Computed values

PbTi3O (No. 63) by r²SCAN → density 7.80 g/cm³, energy above competing phases 84 meV/atom, cohesive energy 5.09 eV/atom, states at Fermi level 0.71 per eV per atom
(0001) ZnPtBa2 surface (No. 160) by r2SCAN+rVV10 → surface energy 0.3 J/m2
Co9MnWV (No. 160) by r²SCAN → calculated band gap 0.0 eV
(10-11) Mo9Se11 surface (No. 176) by r²SCAN → surface energy 0.3 J/m2
α-MnO2 by r2SCAN+U (remark: without scattering by spins) → lattice thermal conductivity along a at 300 K by the Boltzmann equation in r2SCAN+U 36.41 W/(m K), lattice thermal conductivity along b at 300 K by the Boltzmann equation in r2SCAN+U 36.41 W/(m K), lattice thermal conductivity along c at 300 K by the Boltzmann equation in r2SCAN+U 112.03 W/(m K), lattice thermal conductivity in its best direction at 300 K by the Boltzmann equation in r2SCAN+U 112.03 W/(m K), mean lattice thermal conductivity with one isotope of each element at 300 K by the Boltzmann equation in r2SCAN+U 61.70 W/(m K) [measured: thermal conductivity = 0.65 W/(m K) (α, 300 K, n-type, hydrothermally synthesized sample)]
ZnMg2S3 (No. 36), temperature: 300 by r2SCAN+rVV10 → lattice thermal conductivity along c at 300 K by the Boltzmann equation in r2SCAN 15.56 W/(m K)
rhombohedral FeBiO3 by r2SCAN+U+rVV10 → formation energy -1.6 eV/atom
(221) Fe4Sr4O11 surface (No. 65) by r²SCAN (remark: may be polar) → surface energy 1.1 J/m2
RaBaDy4O8 (Pmc21) by PBE0, of the electrons alone, at long wavelengths → birefringence 0.031, refractive index 1.964
Sr2Cu2ThSe5 (C2/m) by perturbation theory (r2SCAN) → electronic permittivity, as AMSET was given it 7.2
Ca2SrO3 (No. 164) by DD-r2SCANH with spin-orbit coupling → excess of the least direct gap over the band gap by DD-r2SCANH 0.31 eV
BaInAs (P4/nmm), (210) surface by r2SCAN+rVV10 → work function 3.5 eV
GaSbO4 (No. 65) by r2SCAN with the gap of HSE06, with independent particles → film's extinction coefficient k at 193 nm 0.32, film's refractive index n at 193 nm 2.15
Cu3Ca2Si5 (No. 6) by r²SCAN → volume 16 Å³/atom
Ni2SiO4 (Fd-3m) by r2SCAN+U, with HSE06's ε∞ → highest vibration at Γ, with the longitudinal shift 948 cm⁻¹
MnCoB3 (Cmcm), (151) surface by r²SCAN → work function 4.8 eV